Computed values

Q: What does SevenNet-l3i5 (machine-learned potential) give for NaHClF [Pmn21]?
A: The energy relative to the composition-weighted average of NaHF2 and NaHCl2 in their Pnnm forms is 27.99 meV/atom.